First-principles data

α-Al$_2$O$_3$, zirconium-hydrogen pair (Zr$_{Al}$–H$_{i}$), charge -2, spin 1, about C3 symmetry, nucleus: Al with 6 O at 1.83 to 2.02 Å, 3.44 Å from the atom with the most spin, mean of 3 alike | PBEsol on HSE06 geometries (remark: not a gapped ground state in this method; the isotropic part lacks core polarization) | isotropic hyperfine parameter a for ²⁷Al 9.14 MHz | ²⁷Al dipolar hyperfine coupling b (A$_∥$ = a$_{iso}$ + 2b) 0.47 MHz
wurtzite AlN (space group P63mc), Li on Al's site next to Ti on Al's site, charge -2, spin 1/2, about Cs symmetry, nucleus: Al with 4 N at 1.85 to 1.90 Å, 3.21 Å from the atom with the most spin, mean of 2 alike | r²SCAN on HSE06 geometries (remark: the isotropic part lacks core polarization) | isotropic hyperfine parameter a for ²⁷Al 10.7 MHz | ²⁷Al dipolar hyperfine coupling b (A$_∥$ = a$_{iso}$ + 2b) 0.92 MHz